Simulation summary

1. In4AlGaSb6 (P3m1), superlattice with a 2 + 2 repeat: r²SCAN (remark: doubtful: it includes the strain energy of another functional's geometry) formation energy per atom -0.21 eV/atom